| Formula | Symmetry | System | Functional | Result |
|---|---|---|---|---|
| LiMgAuSn | F-43m | - | DFT (PBEsol) | DOS near EF (about ±0.2 eV) 0.175 states/eV per atom; ⟨vF⟩ 7.955 10⁵ m/s; VRH shear modulus G 19.53 GPa; Young's modulus E in the Hill approximation 53.63 GPa; c11 76.90 GPa; c12 66.85 GPa |
| Hf2Pb3C3Sn2 | R3m | under 6 GPa pressure | DFT (r2SCAN) | DOS near EF (about ±0.2 eV) 0.465 states/eV per atom |
| Li2TaOsO6 | R3 | +2.4% (0001) biaxial strain, out-of-plane dimension fixed | DFT (LDA) | DOS near EF (about ±0.2 eV) 0.553 states/eV per atom; degree of spin polarisation around EF 29.31 %; largest local magnetic moment (spin contribution) 0.869 Bohr magnetons |
| Si3C2 | Cm | -0.8% uniaxial strain along [010] | GFN1-xTB (tight binding) | DOS near EF (about ±0.2 eV) 0.214 states/eV per atom; ΔE vs. the undeformed cell 0.422 meV per atom; σ_uniaxial (tensile > 0) -1.128 GPa |
| In2Sb2AlP5 | Cm | - | DFT (PBE) | DOS near EF (about ±0.2 eV) 0.127 states/eV per atom |
| MoCoSi | F-43m | (001) biaxial strain, ε = -2% | DFT (PBEsol) | DOS near EF (about ±0.2 eV) 1.360 states/eV per atom; ⟨vF⟩ 1.905 10⁵ m/s; degree of spin polarisation around EF 26.12 %; largest local magnetic moment (spin contribution) 0.267 Bohr magnetons; ΔE vs. the undeformed cell 12.76 meV per atom; mean in-plane stress (negative in compression) -7.342 GPa |
| ErS | F-43m | (001) biaxial strain, ε = -1.5% | DFT (PBE) | DOS near EF (about ±0.2 eV) 2.748 states/eV per atom; ⟨vF⟩ 0.679 10⁵ m/s; degree of spin polarisation around EF -77.20 %; largest local magnetic moment (spin contribution) 2.300 Bohr magnetons; ΔE vs. the undeformed cell -12.51 meV per atom; mean in-plane stress (negative in compression) -0.618 GPa |
| GeTe | F-43m | - | rVV10 | DOS near EF (about ±0.2 eV) 0.219 states/eV per atom; ⟨vF⟩ 3.596 10⁵ m/s; energy per atom referenced to the R3m structure 280.1 meV per atom |